Simulation summary

single Nb atom on suspended single-layer 1T-PtS2 with one V_S in the top face | HSE06+rVV10 on r2SCAN+rVV10 geometries (remark: the same calculation in r2SCAN+rVV10 missed its lab check) | energy at the penetration transition state, referenced to the free atom -4.73 eV
Ni adatom on a free-standing 1H-WSe2 monolayer containing a single top-layer Se vacancy | HSE06+rVV10 on r2SCAN+rVV10 geometries (remark: the same calculation in r2SCAN+rVV10 missed its lab check; the path crosses beside the opening) | energy at the penetration transition state, referenced to the free atom -0.54 eV | energy relative to an adatom on the pristine sheet at the transition state for passing through 1.24 eV
single Sn atom on suspended single-layer 1T-SnS2 with one V_S in the top face | rev-vdW-DF2 on r2SCAN+rVV10 geometries (remark: the same calculation in r2SCAN+rVV10 missed its lab check) | energy at the penetration transition state, referenced to the free atom -1.17 eV | energy relative to an adatom on the pristine sheet at the transition state for passing through 1.57 eV
one Pt atom on defect-free freestanding single-layer 1T-HfS2 | RPBE on r2SCAN+rVV10 geometries (remark: the same calculation in r2SCAN+rVV10 missed its lab check; may not be converged) | energy at the penetration transition state, referenced to the free atom -1.31 eV
one Li atom on free-standing monolayer GaSe with one Se vacancy in the upper face | rev-vdW-DF2 on r2SCAN+rVV10 geometries (remark: the same calculation in r2SCAN+rVV10 missed its lab check) | energy at the penetration transition state, referenced to the free atom -0.99 eV | energy relative to an adatom on the pristine sheet at the transition state for passing through 0.22 eV
one Ni atom on defect-free freestanding single-layer 1T-HfSe2 | rev-vdW-DF2 on r2SCAN+rVV10 geometries (remark: the same calculation in r2SCAN+rVV10 missed its lab check; may not be converged) | energy at the penetration transition state, referenced to the free atom -2.71 eV
Zr adatom on a free-standing 1H-MoS2 monolayer with two neighbouring V_S2 column vacancies, top and bottom S missing in each | rev-vdW-DF2 on r2SCAN+rVV10 geometries (remark: the same calculation in r2SCAN+rVV10 missed its lab check) | energy at the penetration transition state, referenced to the free atom -4.55 eV | energy relative to an adatom on the pristine sheet at the transition state for passing through -1.15 eV
one Co atom on free-standing monolayer 1T-PtSe2 with one Pt vacancy | rev-vdW-DF2 on r2SCAN+rVV10 geometries (remark: the same calculation in r2SCAN+rVV10 missed its lab check; may not be converged) | energy at the penetration transition state, referenced to the free atom -2.17 eV | energy relative to an adatom on the pristine sheet at the transition state for passing through 0.14 eV